First-principles data

Calculations on the (130) face of CGaTa3 (Cmcm) with the study of adsorption in BEEF-vdW (on RPBE's structures) yield a standard deviation σ_BEEF of the binding energy of adsorbed CO of 0.22 eV.
Calculations on the (221) face of B2IrMo2 (Pnnm) with the study of adsorption in BEEF-vdW (on RPBE's structures) yield a standard deviation σ_BEEF of the binding energy of adsorbed CO of 0.14 eV.
Calculations on the (10-10) surface of InZr3N2 (P63/mmc) with the study of adsorption in BEEF-vdW (on RPBE's structures) yield a standard deviation σ_BEEF of the binding energy of adsorbed CO of 0.21 eV.
With the study of adsorption in BEEF-vdW (on RPBE's structures), we obtain for the (001) face of B2Ru5Ta3 (P4/mbm) (slab: large) a standard deviation σ_BEEF of the binding energy of adsorbed CO of 0.20 eV.
Calculations on the (110) surface of Mo2RhB2 (Pnnm) with the study of adsorption in BEEF-vdW (on RPBE's structures) yield a standard deviation σ_BEEF of the binding energy of adsorbed CO of 0.13 eV.
Calculations on the (111) face of AlTi2Zn2 (Cmmm) with the study of adsorption in BEEF-vdW (on RPBE's structures) yield a standard deviation σ_BEEF of the binding energy of adsorbed CO of 0.15 eV.
Calculations on the (001) surface of TaRuB (Pmma) (slab: large) with the study of adsorption in BEEF-vdW (on RPBE's structures) yield a standard deviation σ_BEEF of the binding energy of adsorbed CO of 0.12 eV.
With the study of adsorption in BEEF-vdW (on RPBE's structures), we obtain for the (110) surface of Ti2PdCu2 (Immm) (slab: large) a standard deviation σ_BEEF of the binding energy of adsorbed CO of 0.18 eV.